Simulation summary

At the r²SCAN level, Ag1 La2 Mg4 Ru1 (Amm2) shows a 11 component of the elastic stiffness tensor in Voigt notation of 64.1 GPa, a 12 component of the elastic stiffness tensor in Voigt notation of 46.7 GPa, a 13 component of the elastic stiffness tensor in Voigt notation of 28.0 GPa, a 22 component of the elastic stiffness tensor in Voigt notation of 74.0 GPa, a 23 component of the elastic stiffness tensor in Voigt notation of 29.3 GPa and a 33 component of the elastic stiffness tensor in Voigt notation of 79.8 GPa.

At the r2SCAN+U level, F11 O1 V4 (C2) shows an electron effective mass of 7.10 m₀.

According to r²SCAN, Sc1 W2 (Fd$\bar{3}$m) has an average Bader charge of Sc of 1.56 e and an average Bader charge of W of -0.78 e.

According to r2SCAN+rVV10, ordered MgTe$_{0.5}$Se$_{0.5}$ (P3m1) has a pressure coefficient of the band gap dE_g/dP of 59.5 meV/GPa, a computed slope of E$_g$ versus the natural logarithm of volume of -2.58 eV, a computed derivative of the smallest direct gap with respect to ln V of -2.58 eV and a K of 43.3 GPa.

At the r²SCAN level, Sc2W4Ga3C3 (C2/c) shows a mean Sc Bader volume of 10.7 Å³, a mean W Bader volume of 14.9 Å³, a mean Ga Bader volume of 18.4 Å³ and a mean C Bader volume of 10.6 Å³.

At the r²SCAN level, Al3 Pd2 Y2 (C2/m) shows a reflectance at 450 nm of 49 %, a reflectance at 550 nm of 52 %, a reflectance at 633 nm of 58 % and a reflectance at 650 nm of 60 %.

According to r²SCAN, B1 Mg1 Pd2 Pt1 (P4/mmm) has an imaginary part of the dielectric constant due to interband transitions at 0.5 eV of 29, an imaginary part of the dielectric constant due to interband transitions at 0.75 eV of 18, an imaginary part of the dielectric constant due to interband transitions at 1 eV of 15, an imaginary part of the dielectric constant due to interband transitions at 1.25 eV of 14, an imaginary part of the dielectric constant due to interband transitions at 1.5 eV of 22 and an imaginary part of the dielectric constant due to interband transitions at 2 eV of 30.

According to r²SCAN, FeRhIrPt (Pmmm) has a magnitude of the spin contribution to the iron magnetic moment in the presence of SOC of 3.39 Bohr magnetons.

According to r²SCAN, Ni1 Se2 Zr1 (P2/m) has a bulk elastic modulus of 87 GPa.

At the r²SCAN level, lanthanum platinum borocarbide (LaPt$_2$B$_2$C) (I4/mmm) shows a number of 5d electrons per lanthanum atom in filled states of 1.9, a DOS-weighted average of E − E$_F$ over occupied La 5d states of -3.79 eV, a number of 4f electrons per lanthanum atom in filled states of 0.2, a DOS-weighted average of E − E$_F$ over occupied La 4f states of -2.54 eV, a number of 5d electrons per platinum atom in filled states of 8.7 and a DOS-weighted average of E − E$_F$ over occupied Pt 5d states of -4.50 eV.

According to r²SCAN, Ag1 In4 Sn1 (Fddd) has a g(E$_F$) of 0.43 per eV per atom.

According to r²SCAN, ordered MnCoNiIn$_{0.5}$Ga$_{0.5}$ (P$\bar{4}$m2) has a nearest-neighbour bond length d(Co–Ga) of 2.49 Å, a nearest-neighbour bond length d(Mn–Co) of 2.49 Å, a nearest-neighbour bond length d(Mn–Ni) of 2.49 Å and a nearest-neighbour bond length d(Ni–In) of 2.60 Å.

At the r²SCAN level, Au4 Pd3 Y1 (I4/mmm) shows an imaginary part of the dielectric constant due to interband transitions at 0.5 eV of 96, an imaginary part of the dielectric constant due to interband transitions at 0.75 eV of 56, an imaginary part of the dielectric constant due to interband transitions at 1 eV of 26, an imaginary part of the dielectric constant due to interband transitions at 1.25 eV of 24, an imaginary part of the dielectric constant due to interband transitions at 1.5 eV of 20 and an imaginary part of the dielectric constant due to interband transitions at 2 eV of 18.

According to r²SCAN, Ta1 V8 W3 (P3m1) has an atomic volume of 14.3 Å³ per atom.

At the r²SCAN level, ordered Mg$_{0.5}$Zn$_{0.5}$SiP$_2$ (I$\bar{4}$) shows a 11 component of the elastic stiffness tensor in Voigt notation of 132 GPa, a 12 component of the elastic stiffness tensor in Voigt notation of 59.3 GPa, a 13 component of the elastic stiffness tensor in Voigt notation of 67.3 GPa, a 33 component of the elastic stiffness tensor in Voigt notation of 120 GPa, a 44 component of the elastic stiffness tensor in Voigt notation of 63.1 GPa and a 66 component of the elastic stiffness tensor in Voigt notation of 57.3 GPa.

At the r2SCAN+SOC level, C$_{18}$H$_{18}$Br$_2$N$_2$ (P2$_1$/c) shows a band gap E$_g$ including spin-orbit coupling (r2SCAN) of 3.39 eV.